proton bound to O at the 180° domain wall on (110) in tetragonal PbTiO3, a and b fixed to the SrTiO3 lattice, q = +1, defect site (0.5, 0.5, 0) in the paraelectric reference cell, 91 Å² of wall per defect by r2SCAN+rVV10 → shortest bond length of H at its most favorable position at the domain wall 0.97 Å, q_Bader(H) at the most stable domain-wall site 0.54 e, shortest bond length of H in the energetically favored domain 0.97 Å, AIM charge of H (Bader partitioning) in the domain of lowest energy 0.54 e